A neutral Hf monovacancy in VTaHfC2 (space group R3m, No. 160) (35-atom cell, from the pure elements) was studied in LDA (remark: doubtful: it includes the strain energy of another functional's geometry), where its formation energy E_f equals 5.77 eV.